Computed values

Calculations on Mo$_{\mathrm{Ta}}$ in lithium tantalate (space group Cmcm) (1 out of 6) with r2SCAN+rVV10 (remark: doubtful: it includes the strain energy of another functional's geometry) yield a substitutional energy of 3.29 eV. Calculations on Fe$_{\mathrm{Ti}}$ in HfTiInN (space group P-3m1) (1 out of 8) with DFT-r2SCAN yield a density of electronic states g(E) within roughly 0.4 eV on either side of the Fermi level of 0.390 states/eV per atom, a spin polarization around the Fermi energy of -3.08 %, a net spin magnetization integrated over the cell of 2.99 Bohr magnetons and a maximum atom-resolved spin moment of 2.890 Bohr magnetons. Calculations on the (10-11) surface of CoNi (space group P-3m1) (4.1 Å film) with DFT-PBEsol yield an electron work function of 4.72 eV. With PET-MAD-S 1.6 (machine-learned potential), we obtain for the (110) face of Pb3SSeTe (space group #12) (film 12.4 angstroms in thickness) a γ$_{surf}$ of 0.24 J/m2. Calculations on TaB2 (space group P-3m1) with MS0 yield a density of electronic states g(E) within roughly 0.4 eV on either side of the Fermi level of 0.327 states/eV per atom. Calculations on Ge$_{\mathrm{C}}$ in RuCo$_2$AlC (space group P4/mmm) (16.7% Ge doping) with DFT-PBEsol yield a unit cell dimension a of 3.719 angstrom, a c of 3.984 angstrom, a ⟨d$_{NN}$⟩ (dopant site, 6-fold coordination) of 2.387 angstrom and a relative change in volume per atom of 1.552 %. With DFT-r2SCAN, we obtain for Cd$_{\mathrm{In}}$ (site 1 of 2) in CaIn$_6$Sn (space group P4/mmm) (1 out of 24) a substitutional energy of 0.16 eV. Calculations on V$_{\mathrm{Rh}}^{×}$ in a sheet of RhGaSe$_3$ (supercell of 20 atoms) with DFT (LDA) (remark: doubtful) yield an electron work function of 5.54 eV. Calculations on BaRhTeO$_6$ (space group P312) with MACE-MPA-0 (machine-learned potential) yield a V/N of 16.0 A^3/atom. Calculations on In$_{\mathrm{Ga}}^{×}$ (next to 4 N) in In$_3$Ga$_3$N$_4$As$_2$ (space group Cm) (36-site supercell, all Δμ = 0 relative to the elemental phases) with DFT-HSE06 (remark: doubtful: it includes the strain energy of another functional's geometry) yield a formation enthalpy of -0.16 eV. Calculations on V substituting for Hf (4-fold site) in Hf2Ti6C5 (space group Cm) (1 in 4) with DFT-PBEsol yield a substitutional energy of 0.32 eV. Calculations on Au5In (space group R32) with DFT-r2SCAN yield a V/N of 18.1 A^3/atom. With TASK, we obtain for a MgNiO$_3$(0001) slab (space group R-3) (18.0 Å thick layer) (remark: doubtful: the cell may not be fully relaxed) an E$_{vac}$ − E$_{VBM}$ of 7.09 eV. Calculations on the (001) surface of PbS2 (space group Pnnm) (10.9 Å film) with WC (remark: doubtful: it includes the strain energy of another functional's geometry) yield a γ$_{surf}$ of 0.30 J/m2. With DFT-r2SCAN, we obtain for a (110)-oriented film of Sr$_3$Pd$_2$Ge$_4$ (~8 Å thick, indexed on the ordered crystal's axes) a theoretical electronic band gap of 0.00 eV. Calculations on V$_{\mathrm{Mn}}^{×}$ in BaYMn$_4$P$_4$ (space group P4/mmm) (supercell of 40 atoms) with DFT-r2SCAN (remark: doubtful) yield a density of electronic states g(E) within roughly 0.4 eV on either side of the Fermi level of 0.433 states/eV per atom, a spin polarization around the Fermi energy of -3.82 % and a maximum atom-resolved spin moment of 3.017 Bohr magnetons.